DFT results

Crystal; Space group; System; Functional; Remark; Result
densified non-crystalline SiO2; -; one triplet O2 molecule, at one cell's lowest site, centred 2.79 Å from the nearest atom of the undisturbed glass, closest contact O to O 2.75 Å; rev-vdW-DF2 on r²SCAN+rVV10 geometries; "not checked against measurements; the glass is a bond-switching model; the search can miss sites where the gas takes an electron or reacts"; insertion energy (from the gas phase, negative when bound) -0.13 eV
added lanthanum atom in amorphous silicon oxycarbide with 9% C and no H; -; charge 0, mean over cells' lowest sites; HSE06 on r²SCAN geometries; "not checked against measurements; the glass is a bond-switching model"; insertion energy relative to an isolated La atom -4.41 eV
F-doped silicon oxide (SiOF) with 7 at.% F (amorphous Si36F8O68 model); -; one NH3 molecule, at one cell's lowest site, centred 2.16 Å from the nearest atom of the undisturbed glass, closest contact H to F 2.01 Å; PBE0-D3(BJ) on r²SCAN+rVV10 geometries; "not checked against measurements; the glass is a bond-switching model"; insertion energy (from the gas phase, negative when bound) -0.44 eV
NiSi; Pnma; gallium incorporated on the nickel sublattice; PBEsol on r²SCAN geometries; not checked against measurements; solution energy of Ga relative to bulk Ga and bulk Ni 2.67 eV
amorphous Si40O40N18C10H14 cell representing SiOCN with 11 at.% H; -; one CH4 molecule, at one cell's lowest site, centred 2.94 Å from the nearest atom of the undisturbed glass, closest contact H to H 2.45 Å; r²SCAN+rVV10; "not checked against measurements; the glass is a bond-switching model"; "insertion energy (from the gas phase, negative when bound) -0.35 eV; zero-point vibrational energy (ZPVE) correction to the solution energy 0.03 eV"
Ta2N; P-31m; silver incorporated on the nitrogen sublattice, the lowest of the inequivalent sites, rich limits set by the pure elements or spontaneous vacancies, ignoring other compounds; PBEsol on r²SCAN geometries; not checked against measurements; "solution energy of Ag under Ta-rich conditions, relative to bulk Ag 6.51 eV; solution energy of Ag under N-rich conditions, relative to bulk Ag 9.68 eV"
isolated Mg atom dissolved in a-SiOₓ of composition x = 1.5; -; charge 0, mean over cells' lowest sites; HSE06 on r²SCAN geometries; "not checked against measurements; the glass is a bond-switching model; the glass settled further in some cells"; insertion energy relative to an isolated Mg atom -0.43 eV
Ru2Al3; I4/mmm; Cl at a vacancy trap on the Al sublattice, the lowest of the inequivalent Al sites, Cl next to 4 Ru and 5 Al, including the vacancy's formation, Cl taken from HCl with release of H2, removed Al referred to the pure element; RPBE on rescaled r²SCAN geometries; not checked against measurements; "energy of solution ΔE_sol (ZPE not included) 3.96 eV; dissolution energy with r2SCAN zero-point correction 3.97 eV"
Nb2N; P-31m; ruthenium incorporated on the niobium sublattice, rich limits set by the pure elements or spontaneous vacancies, ignoring other compounds; PBEsol on r²SCAN geometries; not checked against measurements; "solution energy of Ru under Nb-rich conditions, relative to bulk Ru 2.14 eV; solution energy of Ru under N-rich conditions, relative to bulk Ru 0.53 eV"
Ni2Al3; P-3m1; O trapped at a vacancy of Al, the lowest of the inequivalent Al sites, O next to 3 Al, one Ni atom moved from its own site to a site of Al, including the vacancy's formation, O taken from H2O with release of H2, removed Al referred to the pure element; r2SCAN meta-GGA; not checked against measurements; "energy of solution ΔE_sol (ZPE not included) 2.35 eV; heat of solution with zero-point correction 2.13 eV"
AuAl2; Fm-3m; chlorine interstitial, most stable site, Cl taken from HCl with release of H2; r²SCAN+rVV10 on rescaled r²SCAN geometries; not checked against measurements; "energy of solution ΔE_sol (ZPE not included) 3.08 eV; dissolution energy with r2SCAN zero-point correction 3.06 eV"
an extra La atom in phosphosilicate glass with one P to eight Si; -; charge +1, Fermi level at mid-gap, mean over cells' lowest sites; PBEsol on r²SCAN geometries; "not checked against measurements; the glass is a bond-switching model"; "insertion energy relative to bulk La -2.92 eV; insertion energy relative to an isolated La atom -7.66 eV"
TiSi2; Fddd; germanium interstitial; RPBE on r²SCAN geometries; "not checked against measurements; it pushes an atom of Si off its site"; E_sol(Ge) vs. bulk Ge 2.65 eV
an extra Al atom in amorphous Si4O5N2; -; charge +3, Fermi level at mid-gap, mean over cells' lowest sites; DD-PBE0 on r²SCAN geometries; "not checked against measurements; a learned potential made the glass"; insertion energy relative to an isolated Al atom 0.32 eV
Al3Sc; Pm-3m; ruthenium incorporated on the aluminum sublattice; RPBE on r²SCAN geometries; not checked against measurements; solution energy of Ru relative to bulk Ru and bulk Al -0.51 eV
CuAl2; I4/mcm; P at a vacancy trap on the Cu sublattice, P next to 2 Cu and 8 Al, including the vacancy's formation, P taken from P2 gas, removed Cu referred to the pure element; r2SCAN meta-GGA; not checked against measurements; "energy of solution ΔE_sol (ZPE not included) 0.07 eV; heat of solution with zero-point correction 0.08 eV"
interstitial K in amorphous Y2O3; -; charge +1, Fermi level at mid-gap, mean over cells' lowest sites; PBEsol on r²SCAN geometries; "not checked against measurements; a learned potential made the glass; the glass settled further in some cells"; "insertion energy relative to bulk K -0.86 eV; insertion energy relative to an isolated K atom -1.79 eV"
interstitial Ga solute atom in hydrogenated amorphous silicon carbonitride SiCN:H (21% H); -; charge 0, mean over cells' lowest sites; HSE06 on r²SCAN geometries; "not checked against measurements; the glass is a bond-switching model; the guest binds to a flaw of the glass in some cells; the glass settled further in some cells"; insertion energy relative to an isolated Ga atom -2.45 eV
interstitial Ru in amorphous TaN; -; relaxed from the largest voids, mean over sites; PBEsol on r²SCAN geometries; "not checked against measurements; a learned potential made the glass"; insertion energy relative to bulk Ru 0.53 eV
MoSi2; I4/mmm; tantalum interstitial; optB86b-vdW on r²SCAN geometries; "not checked against measurements; may not be converged with the cell's size; it pushes an atom of Mo off its site"; E_sol(Ta) vs. bulk Ta 7.01 eV
TiN; Fm-3m; nickel interstitial; optB86b-vdW on r²SCAN geometries; not checked against measurements; E_sol(Ni) vs. bulk Ni 6.04 eV
Si4O5N2 in the amorphous state; -; one Cl2 molecule, at one cell's lowest site, centred 2.42 Å from the nearest atom of the undisturbed glass, closest contact Cl to O 2.84 Å; r²SCAN+rVV10; "not checked against measurements; a learned potential made the glass; for the intact gas, which may also react with the glass"; "insertion energy (from the gas phase, negative when bound) -0.17 eV; zero-point vibrational energy (ZPVE) correction to the solution energy 0.04 eV"
Al; Fm-3m; vacancy-trapped boron, B next to 5 Al, including the vacancy's formation, B taken from α-rhombohedral B; PBEsol on rescaled r²SCAN geometries; not checked against measurements; energy of solution ΔE_sol (ZPE not included) 2.15 eV
interstitial Ba in amorphous Si3N4; -; charge 0, mean over cells' lowest sites; HSE06 on r²SCAN geometries; "not checked against measurements; a learned potential made the glass; the guest binds to a flaw of the glass in some cells"; insertion energy relative to an isolated Ba atom -3.60 eV